DFT results

According to LDA, an 8-layer stack of WSe2 in AbA BcB CaC AbA BcB CaC AbA BcB stacking (sites lettered from the bottom, anions in capitals) (remark: not checked against measurements) has a calculated electronic band gap of 0.73 eV.
At the r²SCAN+rVV10 level, a 180° wall with an (110) wall plane in the polar o-phase (Pca2_1) of Hf0.5Zr0.5O2 (with the tetragonal pattern reversed and the polar layers shifted by half a cell, cations ordered in planes that alternate along c) (remark: not checked against measurements) shows a calculated electronic band gap (of a single domain, on the supercell's k-mesh) of 4.52 eV, a calculated electronic band gap (with the walls, on the supercell's k-mesh) of 4.01 eV, a ΔE_VBM relative to a single domain of 0.26 eV and a CBM shift with respect to the single domain of -0.25 eV.
At the HSE06 on r²SCAN+rVV10 geometries level, cubic rocksalt (B1) GaN with magnesium and hafnium substituting 8.33% and 8.33% of the cations, respectively (no applied stress, one SQS realization with cell contents Ga40Mg4Hf4N48) (remark: this method missed its lab check) shows a calculated electronic band gap (counting any defect levels) of 2.44 eV.
According to HSE06 on r²SCAN+rVV10 geometries, antipolar Pbca-Hf0.5Zr0.5O2 with 9.38% of the host cations replaced by germanium (no applied stress, one SQS realization with cell contents Zr15Hf14Ge3O64) (remark: not checked against measurements) has a calculated electronic band gap (counting any defect levels) of 5.03 eV.
According to r2SCAN, zinc blende Ga0.75Sc0.25N with Al on 8.33% of the cation sites (stress-free, one quasi-random Ga32Sc12Al4N48 cell) (remark: the same calculation in HSE06 missed its lab check) has a calculated electronic band gap (counting any defect levels) of 2.94 eV.
According to HSE06 on r²SCAN+rVV10 geometries, polar o-HfO2 with 6.25% of the cations replaced by Bi and 1.56% of the O sites left vacant as compensation (zero external stress, one special quasi-random Hf30Bi2O63 cell, domain-wall-free switching with interchange of the spacer and polar layers) has a calculated electronic band gap (at the transition state) of 3.95 eV.
According to PBEsol, orthorhombic antipolar ZrO2 (space group No. 61, Pbca) containing boron on 6.25% of its cation sites and charge-balancing oxygen vacancies on 1.56% of its O sites (no applied stress, one SQS realization with cell contents Zr30B2O63) (remark: not checked against measurements) has a calculated electronic band gap (counting any defect levels) of 3.48 eV.
According to PBEsol, Ti-doped tetragonal Hf0.5Zr0.5O2 (P42/nmc) with 12.5% of the cation sites substituted (polar-phase (001) in-plane lattice, ε∥ = +2%, this phase in its lowest-energy epitaxial orientation, single quasirandom Hf14Zr14Ti4O64 supercell) (remark: not checked against measurements; the tetragonal cell is distorted, and is tetragonal only on average) has a calculated electronic band gap (counting any defect levels) of 3.33 eV.
At the DD-PBE0 on r²SCAN+rVV10 geometries level, Al-substituted rutile TiO2 (8-f.u. supercell, 2 Al_Ti, 1 oxygen vacancy) (lowest arrangement found, (110) film strained 50% of the way to the lattice of IrO2, space group Cm) (remark: not checked against measurements) shows a calculated electronic band gap of 3.79 eV.
At the HSE06 on r²SCAN+rVV10 geometries level, polar orthorhombic (space group No. 29) Hf0.5Zr0.5O2 with Sc on 6.25% of cation sites, compensating V_O on 1.56% and uncompensated V_O on 1.56% of O sites (zero stress, one Hf15Zr15Sc2O62 SQS supercell, coherent switching path through the t-phase) shows a calculated electronic band gap (at the transition state) of 2.23 eV.
According to HSE06 on r²SCAN+rVV10 geometries, wurtzite-type AlN with scandium substituted on 8.33% of the cation sites ((0001) film, equibiaxial strain -2%, one SQS realization, cell contents Al44Sc4N48) (remark: this method missed its lab check) has a calculated electronic band gap (counting any defect levels) of 5.82 eV.
At the HSE06 level, Co-doped m-ZrO2 (P21/c), 3.12 cat% Co, with 1.56% compensating O vacancies (no applied stress, one SQS realization with cell contents Zr31CoO63) (remark: not checked against measurements) shows a calculated electronic band gap (counting any defect levels) of 4.55 eV.
At the PBEsol level, oxygen-deficient antipolar Pbca ZrO2 with cation fractions of 6.25% Gd and 3.12% Ge compensated by vacancies at 1.56% of the oxygen positions (no applied stress, one SQS realization with cell contents Zr29Gd2GeO63) (remark: not checked against measurements; 4f levels left out) shows a calculated electronic band gap (counting any defect levels) of 3.57 eV.
According to HSE06 on r²SCAN+rVV10 geometries, polar Pca2₁ Hf0.5Zr0.5O2 with cation-site V and anion-site N fractions of 6.25% and 3.12% respectively (cell relaxed to zero stress, single Hf15Zr15V2O62N2 SQS, lowest-energy polarization inversion path found with no imposed uniformity, 32 f.u.) has a calculated electronic band gap (at the transition state) of 3.90 eV.
At the HSE06 on r²SCAN+rVV10 geometries level, the 180° wall between polar domains on the (10-10) plane of wurtzite ZnO (IDB* (zigzag) inversion domain wall, biaxial strain +5% normal to the polar axis) (remark: not checked against measurements; small changes of the gap are unreliable) shows a calculated electronic band gap (of a single domain, on the supercell's k-mesh) of 2.49 eV, a calculated electronic band gap (with the walls, on the supercell's k-mesh) of 2.49 eV, a ΔE_VBM relative to a single domain of 0.01 eV and a CBM shift with respect to the single domain of 0.01 eV.
At the r²SCAN+rVV10 level, ZrO2 in the tetragonal P42/nmc phase (epitaxial constraint: polar phase (111), biaxial strain -1%, orientation chosen by lowest energy for this phase) (remark: not checked against measurements) shows a calculated electronic band gap of 4.60 eV.
According to r2SCAN, sphalerite-type ZnO with Sc occupying 4.17% of the cation sublattice and compensating vacancies occupying 2.08% of it (no applied stress, one SQS realization with cell contents Zn45Sc2O48) (remark: the same calculation in HSE06 missed its lab check) has a calculated electronic band gap (counting any defect levels) of 1.17 eV.
According to HSE06 on r²SCAN+rVV10 geometries, wurtzite-type GaN with scandium substituted on 16.7% of the cation sites ((0001) epitaxial film, biaxial strain of +1%, alloy modelled by one Ga40Sc8N48 SQS, spatially uniform P reversal passing through hexagonal BN-like layers) has a calculated electronic band gap (at the transition state) of 3.09 eV.
According to HSE06 on r²SCAN+rVV10 geometries, Sr-doped m-Hf0.5Zr0.5O2 (P21/c), 6.25 cat% Sr, with 3.12% compensating O vacancies (polar-phase (001) in-plane lattice, ε∥ = 0%, this phase in its lowest-energy epitaxial orientation, single quasirandom Hf15Zr15Sr2O62 supercell) (remark: not checked against measurements) has a calculated electronic band gap (counting any defect levels) of 5.35 eV.
At the HSE06 level, monoclinic (P21/c) HfO2 with Cd on 9.38% of the cation sites and compensating vacancies on 4.69% of the O sites (stress-free, one quasi-random Hf29Cd3O61 cell) (remark: not checked against measurements) shows a calculated electronic band gap (counting any defect levels) of 4.74 eV.
At the DD-PBE0 on r²SCAN+rVV10 geometries level, a (100) superlattice of rutile TiO2 and HfO2 (1 and 3 cation planes in turn, stress-free, space group P2) (remark: not checked against measurements) shows a calculated electronic band gap of 4.79 eV.
According to r²SCAN+rVV10, the 180° domain wall on the (110) plane in tetragonal PbTiO3 (remark: not checked against measurements) has a calculated electronic band gap (of a single domain, on the supercell's k-mesh) of 2.04 eV, a calculated electronic band gap (with the walls, on the supercell's k-mesh) of 2.05 eV, a ΔE_VBM relative to a single domain of -0.04 eV and a CBM shift with respect to the single domain of -0.02 eV.
At the HSE06 on r²SCAN+rVV10 geometries level, polar o-Hf0.5Zr0.5O2 with 3.12% of the cations replaced by Be and 1.56% of the O sites left vacant as compensation ((001) film, equibiaxial strain -2%, one SQS realization, cell contents Zr16Hf15BeO63) (remark: not checked against measurements) shows a calculated electronic band gap (counting any defect levels) of 5.48 eV.
According to HSE06 on r²SCAN+rVV10 geometries, tetragonal P42/nmc ZrO2 with Gd substituting 6.25% of the cation sites and charge-compensating vacancies on 1.56% of the O sites (polar-phase (001) in-plane lattice, ε∥ = +3%, this phase in its lowest-energy epitaxial orientation, single quasirandom Zr30Gd2O63 supercell) (remark: not checked against measurements; the tetragonal cell is distorted, and is tetragonal only on average; 4f levels left out) has a calculated electronic band gap (counting any defect levels) of 5.65 eV.
According to r²SCAN+rVV10, the antipolar Pbca phase of HfO2 with La and Nb substituted on 3.12% and 3.12% of the cation sites, respectively (no applied stress, one SQS realization with cell contents Hf30LaNbO64) (remark: not checked against measurements) has a calculated electronic band gap (counting any defect levels) of 3.52 eV.
At the HSE06 on r²SCAN+rVV10 geometries level, lutetium-doped Al0.67Sc0.33N, hexagonal BN-like polymorph with planarity enforced, 8.33% cation-site doping (no applied stress, one SQS realization with cell contents Al28Sc16Lu4N48) (remark: this method missed its lab check) shows a calculated electronic band gap (counting any defect levels) of 2.38 eV.
According to HSE06 on r²SCAN+rVV10 geometries, anatase-type TiO2 containing 2 oxygen vacancies and 4 Ti-site In for every 8 formula units (lowest-energy config. found, stress = 0, SG C2/m) (remark: not checked against measurements; the anatase cell is partly reconstructed) has a calculated electronic band gap of 4.92 eV.
At the HSE06 on r²SCAN+rVV10 geometries level, anatase TiO2 co-doped with 2 La substituting for Ti and 2 interstitial Li per 8 formula units (lowest-energy config. found, stress = 0, SG P-1) (remark: not checked against measurements; the anatase cell is partly reconstructed) shows a calculated electronic band gap of 3.56 eV.
At the HSE06 level, monoclinic HfO2 (P21/c) containing W substituents at 6.25% of cation sites, with charge neutrality kept by cation vacancies at 3.12% of cation sites (no applied stress, one SQS realization with cell contents Hf29W2O64) (remark: not checked against measurements) shows a calculated electronic band gap (counting any defect levels) of 3.96 eV.
According to HSE06 on r²SCAN+rVV10 geometries, N-doped m-HfO2 (P21/c), 3.12% of anion sites substituted, with 1.56% compensating O vacancies (fully relaxed Hf32O61N2 supercell) (remark: not checked against measurements) has a calculated electronic band gap (counting any defect levels) of 5.04 eV.
At the HSE06 on r²SCAN+rVV10 geometries level, wurtzite MgO with 8 Be for Mg in 16 formula units (lowest arrangement found, stress-free, space group Pca21) (remark: not checked against measurements; the wurtzite cell's phonons weren't tested) shows a calculated electronic band gap of 6.27 eV.
At the r²SCAN+rVV10 level, monoclinic (P21/c) ZrO2 with Al on 6.25% of the cation sites, Si on 3.12% of the cation sites and compensating vacancies on 1.56% of the O sites (stress-free, one quasi-random Zr29Al2SiO63 cell) (remark: not checked against measurements; the monoclinic phase is strongly distorted) shows a calculated electronic band gap (counting any defect levels) of 4.20 eV.